DFT results

When rock salt zinc(II) oxide (space group Fm-3m) (at 300 K) is calculated with r²SCAN, the third-order anharmonic force in classically sampled thermal configurations as a percent of the harmonic force is 18, the percent 4-phonon contribution to τ⁻¹ of heat-carrying phonons is 19 and the percentage of κ_lat carried by phonon coherences is 4.
We ran r²SCAN on Sr3Ga3Ge2SbO14 (space group P321) and found that its heat of formation is -2.38 eV atom⁻¹.
When electrons in LaPdSbO6 (space group P-31c) is calculated with r2SCAN + SOC, the Seebeck coefficient S at T = 900 K and doping concentration 1e+18 cm⁻³ is -806 uV/K, the Seebeck coefficient S at T = 900 K and doping concentration 1e+19 cm⁻³ is -607 uV/K, the Seebeck coefficient S at T = 900 K and doping concentration 1e+20 cm⁻³ is -409 uV/K and the Seebeck coefficient S at T = 900 K and doping concentration 1e+21 cm⁻³ is -209 uV/K.
When CsI2Br (space group Pnma) (at 300 K) is calculated with r2SCAN+rVV10, the median mean free path of heat-carrying phonons is 6.8 nm, the median velocity of the phonons responsible for heat conduction is 1.1 km/s and the κ-weighted median phonon relaxation time is 5.7 ps.